The reaction MoO2(acac)* + H2 → (MoO2(acac)·H2)* (with its H-H bond parted) on amorphous MoO3 with 4.1 OH per nm² (a model of molybdenum's native oxide), carrying the product of O-H* + MoO2(acac)2 → O-MoO2(acac)* + Hacac (lateral cell area 1.46 nm², under 10 Pa of gas) was studied in transition-state theory on HSE06-D3(BJ)//r²SCAN+rVV10 (remark: not checked against measurements; from a constrained structure, not a true saddle; one patch of a glass that a learned potential made; the precursor's own reaction is doubtful; with estimated vibrations), where its log₁₀ of the net reaction rate per surface site (s⁻¹) at 150 °C, side reactions ignored equals -17.0, its log₁₀ of the net reaction rate per surface site (s⁻¹) at 250 °C, side reactions ignored equals -13.0, its log₁₀ of the net reaction rate per surface site (s⁻¹) at 350 °C, side reactions ignored equals -10.3 and its log₁₀ of the net reaction rate per surface site (s⁻¹) at 450 °C, side reactions ignored equals -8.3.
The reaction MoCl5 → MoCl5* (between the inhibitors) at a full inhibitor layer of C6H6 (bound by C6H6 → C6H5* + ½ H2; 2.7 per nm²) on clean W(110) (lateral cell area 1.48 nm², under 10 Pa of gas) was studied in transition-state theory on rev-vdW-DF2//r²SCAN+rVV10 (remark: not checked against measurements; each molecule is taken to wait as the bound ion; from a constrained structure, not a true saddle; the adsorbed precursor is ionized, so this holds only at about one per cell; the inhibitors move aside, over an unknown barrier; the product can fall back, so it assumes a further step that takes 1 s; the top may be a constrained point on the way into the layer; the top may be too high; with estimated vibrations), where its log₁₀ of the net reaction rate per surface site (s⁻¹) at 250 °C, side reactions ignored equals -1.2.